Computed values

Formula	Space group	Case	Method	Remark	Result
LaCuSi	I-4m2	-	HSE	doubtful: it includes the strain energy of another functional's geometry	heat of formation -0.6 eV atom⁻¹
6H-CdI2	P3m1	-	PET-OMAD-S+D3(BJ) (machine-learned potential)	-	lowest q = 0 optical phonon frequency ν_opt (minus sign if imaginary) 18.33 1/cm
NbRuCo2	P4/mmm	+4.5% shear strain between [001] and [110]	LDA	-	mean density of states in a window of roughly ±0.2 eV centred on EF 1.029 states/eV per atom; mean carrier speed at the Fermi energy 3.362 10⁵ m/s; elastic strain energy 14.68 meV/atom; shearing stress 8.555 GPa
Ta3Ga	P4/mmm	-	PET-OMAD-S (machine-learned potential)	-	cell volume per atom 17 Å³/atom